DFT-r2SCAN predicts that ZrTa2Ga2 (P4/mbm) has an absorption cross section per particle volume (C_abs/V) for a small sphere immersed in water, 400 to 700 nm of 13 μm²/μm³ and an absorption cross section per particle volume (C_abs/V) for a small sphere immersed in water, 700 to 1350 nm of 6.5 μm²/μm³.

DFT-r2SCAN predicts that tetragonal V3FeRu2 (P4/mmm) has an absorption cross section per particle volume (C_abs/V) for a small sphere immersed in water, 400 to 700 nm of 7.2 μm²/μm³ and an absorption cross section per particle volume (C_abs/V) for a small sphere immersed in water, 700 to 1350 nm of 4.1 μm²/μm³.

DFT-r2SCAN gives orthorhombic Ca6Rh2Pt (Immm) an absorption cross section per particle volume (C_abs/V) for a small sphere immersed in water, 400 to 700 nm of 25 μm²/μm³ and an absorption cross section per particle volume (C_abs/V) for a small sphere immersed in water, 700 to 1350 nm of 7.3 μm²/μm³.

DFT-r2SCAN predicts that Ir5Ga3 (Cmmm) has an absorption cross section per particle volume (C_abs/V) for a small sphere immersed in water, 400 to 700 nm of 13 μm²/μm³ and an absorption cross section per particle volume (C_abs/V) for a small sphere immersed in water, 700 to 1350 nm of 4.6 μm²/μm³.

DFT-r2SCAN predicts that SrPd2Ga5 (Immm) has an absorption cross section per particle volume (C_abs/V) for a small sphere immersed in water, 400 to 700 nm of 18 μm²/μm³ and an absorption cross section per particle volume (C_abs/V) for a small sphere immersed in water, 700 to 1350 nm of 3.7 μm²/μm³.

DFT-r2SCAN predicts that HfAl4C4 (P-3m1) has an absorption cross section per particle volume (C_abs/V) for a small sphere immersed in water, 400 to 700 nm of 11 μm²/μm³ and an absorption cross section per particle volume (C_abs/V) for a small sphere immersed in water, 700 to 1350 nm of 3.4 μm²/μm³.

r2SCAN+rVV10 predicts that Ca2ZnSb2 (Ibam) has an absorption cross section per particle volume (C_abs/V) for a small sphere immersed in water, 400 to 700 nm of 7.0 μm²/μm³ and an absorption cross section per particle volume (C_abs/V) for a small sphere immersed in water, 700 to 1350 nm of 0.73 μm²/μm³.

DFT-r2SCAN gives tetragonal Pd5Pt4In4 (I4/m) an absorption cross section per particle volume (C_abs/V) for a small sphere immersed in water, 400 to 700 nm of 21 μm²/μm³ and an absorption cross section per particle volume (C_abs/V) for a small sphere immersed in water, 700 to 1350 nm of 4.9 μm²/μm³.

DFT-r2SCAN gives tetragonal Zr2VRu5B2 (P4/mbm) an absorption cross section per particle volume (C_abs/V) for a small sphere immersed in water, 400 to 700 nm of 7.2 μm²/μm³ and an absorption cross section per particle volume (C_abs/V) for a small sphere immersed in water, 700 to 1350 nm of 2.0 μm²/μm³.

DFT-r2SCAN predicts that SrIrPd2Ga4 (R-3m) has an absorption cross section per particle volume (C_abs/V) for a small sphere immersed in water, 400 to 700 nm of 22 μm²/μm³ and an absorption cross section per particle volume (C_abs/V) for a small sphere immersed in water, 700 to 1350 nm of 6.1 μm²/μm³.

r2SCAN+rVV10 gives Sr4Bi2N (I4/mmm) an absorption cross section per particle volume (C_abs/V) for a small sphere immersed in water, 400 to 700 nm of 2.9 μm²/μm³ and an absorption cross section per particle volume (C_abs/V) for a small sphere immersed in water, 700 to 1350 nm of 14 μm²/μm³.

DFT-r2SCAN gives monoclinic LaPdCu (C2/m) an absorption cross section per particle volume (C_abs/V) for a small sphere immersed in water, 400 to 700 nm of 17 μm²/μm³ and an absorption cross section per particle volume (C_abs/V) for a small sphere immersed in water, 700 to 1350 nm of 6.4 μm²/μm³.

DFT-r2SCAN gives tetragonal Y2CoIr3Si4 (P-4m2) an absorption cross section per particle volume (C_abs/V) for a small sphere immersed in water, 400 to 700 nm of 20 μm²/μm³ and an absorption cross section per particle volume (C_abs/V) for a small sphere immersed in water, 700 to 1350 nm of 5.4 μm²/μm³.

DFT-r2SCAN gives orthorhombic BaCaCuGe3 (Fmmm) an absorption cross section per particle volume (C_abs/V) for a small sphere immersed in water, 400 to 700 nm of 11 μm²/μm³ and an absorption cross section per particle volume (C_abs/V) for a small sphere immersed in water, 700 to 1350 nm of 5.2 μm²/μm³.

DFT-r2SCAN predicts that orthorhombic Sc6Cu5 (Immm) has an absorption cross section per particle volume (C_abs/V) for a small sphere immersed in water, 400 to 700 nm of 26 μm²/μm³ and an absorption cross section per particle volume (C_abs/V) for a small sphere immersed in water, 700 to 1350 nm of 7.8 μm²/μm³.

DFT-r2SCAN predicts that orthorhombic Ba2Pt3Si5 (Ibam) has an absorption cross section per particle volume (C_abs/V) for a small sphere immersed in water, 400 to 700 nm of 19 μm²/μm³ and an absorption cross section per particle volume (C_abs/V) for a small sphere immersed in water, 700 to 1350 nm of 6.8 μm²/μm³.